Simulation summary

crystal, space group, case, theory, "site-projected magnetic moment at the solute, μ_solute [μ_B]", defect-induced change in total magnetic moment [μ_B]
hcp Co, "P6₃/mmc, no. 194", "helium interstitial, in the lowest-energy configuration along its migration path", RPBE, 0.0, -0.1
Ni, Fm-3m, "Cu on Ni's site next to a vacancy of Ni, in the lowest form on its migration path", DFT-PBEsol, 0.0, -1.4